Calculated properties

With r2SCAN-D4//ωB97X-D3(BJ), we obtain for the protolysis reaction In(CH<sub>3</sub>)<sub>3</sub>(g) + CH<sub>3</sub>C(O)OH(g) → In(CH<sub>3</sub>C(O)O)(CH<sub>3</sub>)<sub>2</sub>(g) + CH<sub>4</sub>(g) (remark: the same calculation in ωB97M-V missed its lab check on activation energies) an enthalpy barrier at 298 K with respect to the free reactants on the singlet potential energy surface of -49.8 kJ mol⁻¹. With CCSD(T)//ωB97X-D3(BJ), we obtain for the gas-phase conversion of WH<sub>2</sub>(CH<sub>3</sub>)<sub>4</sub> to WH<sub>3</sub>(CH<sub>3</sub>)<sub>3</sub> via protonolysis by H<sub>2</sub> with release of CH<sub>4</sub> (remark: the same calculation in ωB97M-V missed its lab check on activation energies; its basis overbinds saddles with such heavy atoms, so the barrier is probably too low) an enthalpy barrier at 298 K with respect to the free reactants on the singlet potential energy surface of 46.1 kJ mol⁻¹. With PW6B95-D3(BJ)//ωB97X-D3(BJ), we obtain for the protolysis reaction Al(C<sub>2</sub>H<sub>5</sub>)<sub>3</sub>(g) + CH<sub>3</sub>C(O)OH(g) → Al(CH<sub>3</sub>C(O)O)(C<sub>2</sub>H<sub>5</sub>)<sub>2</sub>(g) + C<sub>2</sub>H<sub>6</sub>(g) (remark: the same calculation in ωB97M-V missed its lab check on activation energies) an enthalpy barrier at 298 K with respect to the free reactants on the singlet potential energy surface of -89.6 kJ mol⁻¹. Calculations on the gas-phase conversion of Hf(CH<sub>3</sub>O)<sub>4</sub> to Hf(CH<sub>3</sub>O)<sub>3</sub>(PH<sub>2</sub>) via protonolysis by PH<sub>3</sub> with release of CH<sub>3</sub>OH with ωB97M-V//ωB97X-D3(BJ) (remark: this method missed its lab check on activation energies; the saddle lies below the separated products) yield an enthalpy barrier at 298 K with respect to the free reactants on the singlet potential energy surface of 102.9 kJ mol⁻¹. Calculations on the gas-phase protolysis Sc(Me-amd)Cp2 + N2H4 → Sc(Me-amd)(NH2NH)Cp + CpH (Me-amd: N,N'-dimethylacetamidinate) with PW6B95-D3(BJ)//ωB97X-D3(BJ) (remark: the same calculation in ωB97M-V missed its lab check on activation energies) yield an enthalpy barrier at 298 K with respect to the free reactants on the singlet potential energy surface of 93.3 kJ mol⁻¹. Calculations on gas-phase SiHCl3 activation by PtCl2(CO)2 through oxidative addition to yield PtH(SiCl3)Cl2(CO)2 with CCSD(T)//ωB97X-D3(BJ) (remark: the same calculation in ωB97M-V missed its lab check on activation energies; its basis overbinds saddles with such heavy atoms, so the barrier is probably too low) yield an enthalpy barrier at 298 K with respect to the free reactants on the singlet potential energy surface of 107.9 kJ mol⁻¹. With PW6B95-D3(BJ)//ωB97X-D3(BJ), we obtain for the gas-phase abstraction Pt(CH3)2(cod) + Br → Pt(CH2)(CH3)(cod) + HBr (cod: 1,5-cyclooctadiene) (remark: the same calculation in ωB97M-V missed its lab check on activation energies; the saddle lies below the separated products) an activation enthalpy at 298 K relative to the separated reactants on the doublet surface of 7.6 kJ mol⁻¹. Calculations on the gas-phase protolysis Al(C2H5)Cl2 + HCl → AlCl3 + C2H6 with r2SCAN-D4//ωB97X-D3(BJ) (remark: the same calculation in ωB97M-V missed its lab check on activation energies) yield an enthalpy barrier at 298 K with respect to the free reactants on the singlet potential energy surface of -10.8 kJ mol⁻¹. Calculations on the gas-phase conversion of SiH<sub>3</sub>CH<sub>3</sub> to SiH<sub>4</sub> via protonolysis by H<sub>2</sub> with release of CH<sub>4</sub> with ωB97M-V//ωB97X-D3(BJ) (remark: this method missed its lab check on activation energies) yield an enthalpy barrier at 298 K with respect to the free reactants on the singlet potential energy surface of 305.1 kJ mol⁻¹. With r2SCAN-D4//ωB97X-D3(BJ), we obtain for the gas-phase abstraction Cu(N,N'-diisopropylacetamidinate) + NH<sub>2</sub> → Cu(CH<sub>3</sub>CH(CH<sub>2</sub>)NC(CH<sub>3</sub>)NCH(CH<sub>3</sub>)CH<sub>3</sub>) + NH<sub>3</sub> (iPr-amd: N,N'-diisopropylacetamidinate) (remark: the same calculation in ωB97M-V missed its lab check on activation energies; the saddle lies below the separated products) an activation enthalpy at 298 K relative to the separated reactants on the doublet surface of -123.9 kJ mol⁻¹. Calculations on the gas-phase proton-transfer reaction RhCl3 + HBr → RhBrCl2 + HCl with r2SCAN-D4//ωB97X-D3(BJ) (remark: the same calculation in ωB97M-V missed its lab check on activation energies; the saddle lies below the separated products; a ground state's spin is unsure) yield an enthalpy barrier at 298 K with respect to the free reactants on the singlet potential energy surface of -34.5 kJ mol⁻¹. With PBE0-D3(BJ)//ωB97X-D3(BJ), we obtain for the gas-phase abstraction reaction of SnCl<sub>2</sub> with CH<sub>3</sub> to give SnCl and CH<sub>3</sub>Cl (remark: the same calculation in ωB97M-V missed its lab check on activation energies) an activation enthalpy at 298 K relative to the separated reactants on the doublet surface of 53.5 kJ mol⁻¹.